PBEsol gives FeRh2Sn (I4/mmm) a density of electronic states g(E) within roughly 0.4 eV on either side of the Fermi level of 0.832 states/eV per atom, a spin polarization around the Fermi energy of -59.84 % and a max. atomic spin moment m_s of 3.106 Bohr magnetons.
GAM gives a Ti_Mo center (next to 8 Mo and 4 Ru) in Mo5Ru8Co (Cm) (1 of 15 replaced) a density of electronic states g(E) within roughly 0.4 eV on either side of the Fermi level of 1.074 states/eV per atom.
HSE06 gives Pt5Ni7 (C2/m) a density of electronic states g(E) within roughly 0.4 eV on either side of the Fermi level of 0.271 states/eV per atom, a spin polarization around the Fermi energy of -15.97 % and a max. atomic spin moment m_s of 1.202 Bohr magnetons.
HISS gives a V_Ag^{×} center (next to 2 Ag, 9 Al and 1 Cu) in Ag2CuAl4 (Imm2) (35-site supercell) a density of electronic states g(E) within roughly 0.4 eV on either side of the Fermi level of 0.282 states/eV per atom.
HSE06 predicts that a neutral H interstitial in Y5SnTe4 (I4/m) (30-atom cell) has a density of electronic states g(E) within roughly 0.4 eV on either side of the Fermi level of 0.386 states/eV per atom.
r2SCAN gives TiMoFe (Imma) a density of electronic states g(E) within roughly 0.4 eV on either side of the Fermi level of 1.027 states/eV per atom.
LDA predicts that Zr5CoSb3 (P6_3/mcm) has a density of electronic states g(E) within roughly 0.4 eV on either side of the Fermi level of 0.734 states/eV per atom.
r2SCAN predicts that an In_Ga center in Mg2Pt3Ga2 (R-3m) (1 of 14 replaced) has a density of electronic states g(E) within roughly 0.4 eV on either side of the Fermi level of 0.226 states/eV per atom.
PBEsol gives Zn substituting for Ni in Ni2AuSn4 (R-3m) (1 in 8) a density of electronic states g(E) within roughly 0.4 eV on either side of the Fermi level of 0.388 states/eV per atom.
r²SCAN+rVV10 predicts that ordered LaCoGe0.5Si0.5 (P4mm) has a density of electronic states g(E) within roughly 0.4 eV on either side of the Fermi level of 0.655 states/eV per atom, a spin polarization around the Fermi energy of 5.08 % and a max. atomic spin moment m_s of 0.744 Bohr magnetons.
PBEsol predicts that Pd3Cu3Sn2 (Pmmm) has a density of electronic states g(E) within roughly 0.4 eV on either side of the Fermi level of 0.415 states/eV per atom.
SOGGA predicts that Ti4MoNi (P4/mmm) has a density of electronic states g(E) within roughly 0.4 eV on either side of the Fermi level of 1.343 states/eV per atom.
PBEsol predicts that Ru3AuAl4 (Pmmm) has a density of electronic states g(E) within roughly 0.4 eV on either side of the Fermi level of 0.290 states/eV per atom.
optB88-vdW predicts that a V_Pt^{×} center (5-fold site) in Ca2ZrPt3Ge4 (P-4m2) (30-site supercell) has a density of electronic states g(E) within roughly 0.4 eV on either side of the Fermi level of 0.460 states/eV per atom.
PBEsol gives a Ge_Pb center (14-fold site) in Li8Pb3 (C2/m) (1 of 9 replaced) a density of electronic states g(E) within roughly 0.4 eV on either side of the Fermi level of 0.231 states/eV per atom.
HSE06 predicts that a V_Pd^{×} center (12-fold site) in Pd3Ge (I4/mcm) (32-site supercell) has a density of electronic states g(E) within roughly 0.4 eV on either side of the Fermi level of 0.213 states/eV per atom.
PBEsol predicts that a V_Pd^{×} center (site 1 of 3) in Ca2Pd4CuAs3 (P-4m2) (30-site supercell) has a density of electronic states g(E) within roughly 0.4 eV on either side of the Fermi level of 0.494 states/eV per atom.
LDA gives Nb substituting for Sn in MnCo2Sn (Fm-3m) (1 in 8) a density of electronic states g(E) within roughly 0.4 eV on either side of the Fermi level of 0.523 states/eV per atom, a spin polarization around the Fermi energy of 27.88 %, a net μ_spin per cell of 40.97 Bohr magnetons and a max. atomic spin moment m_s of 3.218 Bohr magnetons.
MN12-L gives an Ag_Au^{×} center in HfAuAg (P4/nmm) (24-site supercell) a density of electronic states g(E) within roughly 0.4 eV on either side of the Fermi level of 0.380 states/eV per atom.
HSE12s predicts that a W_V center in VCrB2 (Amm2) (1 of 7 replaced) has a density of electronic states g(E) within roughly 0.4 eV on either side of the Fermi level of 0.327 states/eV per atom.
HSE06 predicts that CaFe2Al3 (Cmcm) has a density of electronic states g(E) within roughly 0.4 eV on either side of the Fermi level of 0.321 states/eV per atom, a spin polarization around the Fermi energy of -3.64 % and a max. atomic spin moment m_s of 2.528 Bohr magnetons.
HSE06 gives C substituting for N in K2N2F (P-1) (1 in 14) a density of electronic states g(E) within roughly 0.4 eV on either side of the Fermi level of 0.261 states/eV per atom.
r²SCAN+D3(BJ) gives Sc substituting for Ta in TaS2 (R-3m) (8.33% Sc) (remark: doubtful: the cells may differ in a second way, such as a distortion that only some of them made, so their differences needn't come from the stated change) a density of electronic states g(E) within roughly 0.4 eV on either side of the Fermi level of 0.307 states/eV per atom.
BEEF-vdW gives a neutral H interstitial in IrPt3 (Pm-3m) (32-atom cell) a density of electronic states g(E) within roughly 0.4 eV on either side of the Fermi level of 1.389 states/eV per atom.